Calculated properties

[r2SCAN+rVV10] Ga2InB2N5 (P1) (remark: doubtful: it includes the strain energy of another functional's geometry): E_mix (ref. InGa4N5 and InB4N5, both Cm) = 95.89 meV atom⁻¹